Computed values

GGA-PBEsol gives W2Nb2GeSi7 (space group Pm) a formation energy of -0.47 eV per atom. optB86b-vdW predicts that PbSn4Te5 (space group I4/mmm) has a formation energy of -0.34 eV per atom.